| Formula | System | Method | Remark | Result |
|---|---|---|---|---|
| amorphous InGaZnO4 (cooled at 3 K/ps) | Ga atom (bonded to 4 O at 1.82 to 1.88 Å) (the lower in coupling of 2 such), defect-free, quenched sample 8 | DFT-r2SCAN | such values missed their lab check; a learned potential made the glass | ⁷¹Ga quadrupole coupling constant (C_Q) -15.2 MHz; quadrupole asymmetry parameter η 0.51 |
| amorphous InGaZnO_x (In/Ga/Zn molar ratio 2/1/1) | Ga atom (bonded to 4 O at 1.82 to 1.90 Å), quenched structure 5, no defects | HSE06 on r²SCAN geometries | such values missed their lab check; a learned potential made the glass | ⁷¹Ga quadrupole coupling constant (C_Q) 20.7 MHz |
| a-InGaO (In:Ga = 1:2) | Ga atom (neighbours O at 1.80, 1.84, 1.99 and 2.05 Å; H at 1.68 Å; nearest metal Ga at 2.79 Å; 1.68 Å from the defect) at an O vacancy holding one H (charge -1; as H on metal; the missing O was bonded to 4 Ga; nearest metals Ga at 1.7 Å, Ga at 2.0 Å, Ga at 2.2 Å, Ga at 2.2 Å and Ga at 3.3 Å) | DFT-r2SCAN | such values missed their lab check; a learned potential made the glass; it may ionize in a larger cell; metals trap two of the electrons, and in HSE06 such forms are almost never as stable as charge +1 | ⁷¹Ga quadrupole coupling constant (C_Q) -23.4 MHz; quadrupole asymmetry parameter η 0.33 |
| amorphous form of Ga2O3 | Ga atom (neighbours O at 1.87, 1.91, 1.94, 1.96 and 2.05 Å; nearest metal Ga at 2.93 Å; 2.72 Å from the defect) at interstitial H (charge +1; as a hydroxyl; nearest metals Ga at 2.4 Å, Ga at 2.5 Å, Ga at 2.5 Å, Ga at 2.7 Å and Ga at 2.8 Å) | LAK on r²SCAN geometries | such values missed their lab check; a learned potential made the glass | ⁷¹Ga quadrupole coupling constant (C_Q) -7.9 MHz; quadrupole asymmetry parameter η 0.88 |
| amorphous InGaZnO_x (In/Ga/Zn molar ratio 1/3/6) | Ga atom (with a share of the trapped electrons; neighbours O at 1.82, 1.85 and 2.00 Å; nearest metal Ga at 2.53 Å; 1.67 Å from the defect) at an O vacancy (charge 0; the missing O was bonded to 1 In, 2 Ga and 1 Zn; nearest metals Ga at 1.6 Å, Ga at 1.7 Å, Zn at 1.8 Å, In at 2.8 Å and Ga at 3.2 Å) | DFT-r2SCAN | such values missed their lab check; a learned potential made the glass | ⁷¹Ga quadrupole coupling constant (C_Q) 24.2 MHz; quadrupole asymmetry parameter η 0.83 |
| amorphous InGaZnO_x (In/Ga/Zn molar ratio 1/2/1) | Ga atom (neighbours O at 1.85, 1.96 and 1.99 Å; H at 1.55 Å; nearest metal Zn at 3.15 Å; 1.55 Å from the defect) at an O vacancy holding one H (charge +1; as H on metal; the missing O was bonded to 3 Ga; nearest metals Ga at 1.7 Å, Ga at 2.7 Å, Zn at 3.2 Å, Ga at 3.3 Å and Zn at 3.5 Å) | HSE06 on r²SCAN geometries | such values missed their lab check; a learned potential made the glass | ⁷¹Ga quadrupole coupling constant (C_Q) -30.6 MHz; quadrupole asymmetry parameter η 0.88 |
| amorphous In-Ga oxide (In:Ga = 1:5) | Ga atom (bonded to 5 O; 3.59 Å from the defect) at interstitial H (charge +1; as a hydroxyl; nearest metals Ga at 2.3 Å, Ga at 2.6 Å, Ga at 2.6 Å, Ga at 2.7 Å and Ga at 2.9 Å) | DFT-r2SCAN | such values missed their lab check; a learned potential made the glass | ⁷¹Ga quadrupole coupling constant (C_Q) 17.5 MHz; quadrupole asymmetry parameter η 0.54 |
| amorphous InGaZnO_x (In/Ga/Zn molar ratio 1/1/4) | Ga atom (bonded to 4 O; 3.38 Å from the defect) at an O vacancy (charge 0; the missing O was bonded to 1 Ga and 2 Zn; nearest metals Ga at 1.5 Å, Zn at 1.7 Å, Zn at 1.7 Å, Zn at 3.4 Å and Zn at 3.4 Å) | LAK on r²SCAN geometries | such values missed their lab check; a learned potential made the glass; the sign means little, as η is near 1 | ⁷¹Ga quadrupole coupling constant (C_Q) -8.3 MHz |
| a-InGaO (In:Ga = 1:1) | Ga atom (bonded to 5 O at 1.92 to 2.01 Å), quenched structure 1, no defects | HSE06 on r²SCAN geometries | such values missed their lab check; a learned potential made the glass | ⁷¹Ga quadrupole coupling constant (C_Q) 11.6 MHz |
| amorphous InGaZnO_x (In/Ga/Zn molar ratio 2/1/2) | Ga atom (with a share of the trapped electrons; neighbours O at 1.86, 1.90, 1.91 and 1.99 Å; nearest metal In at 2.65 Å; 2.7 Å from the defect) at interstitial H (charge -1; as a hydroxyl; nearest metals Zn at 2.3 Å, In at 2.5 Å, Zn at 2.5 Å, In at 2.6 Å and Ga at 2.7 Å) | DFT-r2SCAN | such values missed their lab check; a learned potential made the glass; it may ionize in a larger cell; metals trap two of the electrons, and in HSE06 such forms are almost never as stable as charge +1; includes a lasting rearrangement of the glass | ⁷¹Ga quadrupole coupling constant (C_Q) -8.7 MHz; quadrupole asymmetry parameter η 0.82 |
| amorphous In-Ga-Zn oxide (In:Ga:Zn = 1:3:2) | Ga atom (bonded to 4 O; to 5 O without the defect; 3.23 Å from the defect) at an O vacancy (charge +2; the missing O was bonded to 1 In, 1 Ga and 1 Zn; nearest metals In at 2.4 Å, Zn at 2.4 Å, Ga at 3.2 Å, Ga at 3.3 Å and In at 3.4 Å) | HSE06 on r²SCAN geometries | such values missed their lab check; a learned potential made the glass; includes a lasting rearrangement of the glass | ⁷¹Ga quadrupole coupling constant (C_Q) 16.2 MHz |
| amorphous InGaZnO_x (In/Ga/Zn molar ratio 2/3/1) | Ga atom (bonded to 4 O at 1.83 to 1.96 Å), quenched structure 2, no defects | LAK on r²SCAN geometries | such values missed their lab check; a learned potential made the glass | ⁷¹Ga quadrupole coupling constant (C_Q) 28.4 MHz |
| amorphous In-Ga-Zn oxide (In:Ga:Zn = 4:2:3) | Ga atom (bonded to 4 O at 1.82 to 1.89 Å), defect-free, quenched sample 4 | DFT-r2SCAN | such values missed their lab check; a learned potential made the glass | ⁷¹Ga quadrupole coupling constant (C_Q) 10.2 MHz; quadrupole asymmetry parameter η 0.88 |
| amorphous InGaZnO_x (In/Ga/Zn molar ratio 1/4/1) | Ga atom (bonded to 5 O; 3.46 Å from the defect) at an O vacancy holding one H (charge -1; as H on metal; the missing O was bonded to 1 In and 2 Ga; nearest metals Ga at 1.7 Å, In at 1.8 Å, Ga at 2.3 Å, Ga at 3.2 Å and Ga at 3.3 Å) | DFT-r2SCAN | such values missed their lab check; a learned potential made the glass; metals trap two of the electrons, and in HSE06 such forms are almost never as stable as charge +1 | ⁷¹Ga quadrupole coupling constant (C_Q) -17.9 MHz; quadrupole asymmetry parameter η 0.45 |
| amorphous InGaZnO_x (In/Ga/Zn molar ratio 3/1/2) | Ga atom (bonded to 4 O and 1 H; to 5 O without the defect; 1.73 Å from the defect) at an O vacancy holding two H (charge 0; as two H on metals; the missing O was bonded to 1 In, 1 Ga and 2 Zn; nearest metals Zn at 1.9 Å, Ga at 1.9 Å, Zn at 2.2 Å, In at 2.8 Å and Ga at 3.4 Å) | LAK on r²SCAN geometries | such values missed their lab check; a learned potential made the glass | ⁷¹Ga quadrupole coupling constant (C_Q) 10.2 MHz |